First-principles data

Ge3Si (space group P21/m), Al substituting for Ge (site 1 of 3), 1 in 48 by DFT (PBEsol) -> calculated gap between filled and empty levels 0.000 eV
In2Al4P5Sb (space group Cm), neutral Al vacancy (site 2 of 4), 36-atom cell by DD-r²SCANH -> calculated gap between filled and empty levels 0.721 eV, net spin moment of the cell 1 μB, largest spin moment on one atom 0.341 μB